Formula; Space group; System; Functional; Remark; Result
Si₂CGe; I4̄2d; (110) facet, 8.8 Å thick film; DFT (r2SCAN); -; electron affinity 4.8 eV
NbBiK₂O₆; Fm3̄m; -; DFT (PBE); -; "density 5.634 g/cm³; mean distance to the nearest neighbour 2.193 Å; lattice constant a 8.249 Å; mean distance from K to its 3 nearest neighbours 2.917 Å"
Pt₂ZrSe₆; P3̄m1; -; rev-vdW-DF2; -; density of states within about 0.4 eV of the Fermi level 0.205 states/eV per atom
Zr₃ScN; Cmcm; -; DFT (PBE); doubtful: the average over energy may be far from the value at the Fermi level itself, and can even change the other way; density of states within about 0.4 eV of the Fermi level 0.734 states/eV per atom